First-principles data

Compound; System; Method; Energy relative to the unstrained cell [meV/atom]; Mean in-plane stress, positive in tension [GPa]
bismuth ruthenate pyrochlore; (001) biaxial strain, ε∥ = +1%, ε⊥ = 0; PET-OMat-S+D3(BJ) (machine-learned potential); 2.977; 3.771